Computed values

| crystal | symmetry | system | functional | remark | isotropic hyperfine constant a_iso of ¹³⁹La [MHz] | b(¹³⁹La) (A∥ = a_iso + 2b) [MHz] |
|---|---|---|---|---|---|---|
| hexagonal lanthanum(III) oxide | P-3m1, trigonal | N-F pair (N_{O}–F_{O}), charge -1, spin 1/2, on the O site with 6 La at a mean 2.73 Å and the O site with 4 La at a mean 2.39 Å, about Cs symmetry, nucleus: La with 1 N at 2.33 Å, 5 O at 2.35 to 2.89 Å and 1 F at 2.82 Å, 3.73 Å from the atom with the most spin, mean of 2 alike | PBEsol on HSE06 geometries | hardly checked against measurements for such a metal; this charge is never the stable one; the defect's images may have set the spin's place; the orbital term is left out, and may be large; the isotropic part lacks core polarization | -4.99 | 2.19 |